Within rigid-ion Morse (force field), Ca4CoNiO6 (C2/m) (remark: doubtful: it relaxed to a cell whose proportions differ from the given one's by over 8%) is found to have an average volume per atom of 12.8 Å³/atom.